Calculated properties

| Formula | Symmetry | System | Method | q_Bader(As) for one atom 3.6 Å from the defect center (higher of 2 distinct values at this distance) [e] | As Bader charge (one atom, 3.7 Å from the defect center) [e] | ⟨q_Bader⟩ over 2 Ga atoms at 5.5 Å from the defect centre [e] | Ga Bader charge (one atom, 5.6 Å from the defect center) [e] | As Bader charge (one atom, 5.8 Å from the defect center) [e] |
|---|---|---|---|---|---|---|---|---|
| zinc-blende GaAs | F-43m | interstitial Ir, charge -1 | DFT-r2SCAN | -0.57 | -0.60 | 0.67 | 0.67 | -0.66 |